Simulation summary

At the rev-vdW-DF2 level, a 2D sheet of WSSe in No. 51 (4 layers) shows an electron affinity χ of 4.03 eV. At the HSE06 level, the MgAg₂SiSSe₃(010) surface in No. 8 (4.1 Å film) shows an electron affinity χ of 3.13 eV. According to r2SCAN, a (001)-oriented surface of germanium ditelluride (GeTe₂) in No. 15 (17.2 Å film) has an electron affinity χ of 4.91 eV. According to r²SCAN+D3(BJ)-ATM, the Na₂CdTiO₄(100) surface in No. 82 (5.1 Å film) has an electron affinity χ of 2.46 eV. According to r2SCAN, the (010) surface of Sc3Ga2N5 in Immm (6.7 Å film) has an electron affinity χ of 2.93 eV. According to HSE06, the MgHgZnTe₃(010) surface in No. 8 (6.7 Å film) has an electron affinity χ of 3.39 eV. According to MS1, the (100) surface of CdSn4Te5 in I4/m (9.8 Å film) has an electron affinity χ of 3.96 eV. At the r2SCAN level, the Ca₂VO₄(010) surface in No. 55 (4.6 Å film) shows an electron affinity χ of 1.51 eV. According to LDA, the Pb₃CdSeTe₃(010) surface in No. 8 (4.4 Å film) has an electron affinity χ of 3.44 eV. According to r²SCAN+rVV10+SOC, the RbInP(010) surface in No. 12 (4.2 Å film) has an electron affinity χ of 1.57 eV. According to TASK, the (001) surface of K2CdSnS4 in I-42m (13.4 Å film) has an electron affinity χ of 4.79 eV. At the r2SCAN level, the neutral v_F defect (site 3 of 6) in a sheet of ZnBi₂F₁₂ (30-atom cell) (remark: doubtful) shows an electron affinity χ of 8.26 eV. At the r2SCAN level, the (010) surface of TlTaSe3 in Pnma (3.6 Å film) shows an electron affinity χ of 5.03 eV. At the HSE03 level, the Pb₂CdSn₂S₅(112̄0) surface in No. 166 (8.1 Å film) shows an electron affinity χ of 3.24 eV. According to HSE06, the InGa₂P₂Sb(010) surface in No. 44 (8.2 Å film) has an electron affinity χ of 3.82 eV. At the r²SCAN+D3(BJ) level, a (010)-oriented surface of copper indium disulfide (CuInS₂) in No. 33 (3.9 Å film) shows an electron affinity χ of 3.88 eV. Measurements on CuInS2 (chalcopyrite, I-42d) find an electron affinity of 4.04 eV. At the r2SCAN level, the BeCdSe₂(010) surface in No. 26 (13.9 Å film) shows an electron affinity χ of 3.47 eV. At the vdW-DF2 level, a neutral P-on-S antisite in a sheet of Ag2CdP2S6 (33-atom cell) (remark: doubtful) shows an electron affinity χ of 5.76 eV. At the optB88-vdW level, a (110)-oriented film of CsH₂N (about 10 Å thick (on the ordered crystal's own axes), with Li for the outermost H) shows an electron affinity χ of 0.64 eV. According to r2SCAN, the AlB₂N₂P(100) surface in No. 119 (5.9 Å film) (remark: doubtful: the cells may differ in a second way, such as a distortion that only some of them made, so their differences needn't come from the stated change) has an electron affinity χ of 3.75 eV. At the r2SCAN level, the ScInAl₂N₄(010) surface in No. 12 (6.1 Å film) shows an electron affinity χ of 3.49 eV. At the r²SCAN-L level, the ScCuOS(101) surface in No. 129 (9.9 Å film) shows an electron affinity χ of 3.04 eV. According to HISS+SOC, the CsKPdH₄(100) surface in No. 119 (9.1 Å film) has an electron affinity χ of 1.49 eV. At the SCAN+rVV10 level, the SrHfP₂(112̄0) surface in No. 160 (11.5 Å film) shows an electron affinity χ of 3.33 eV.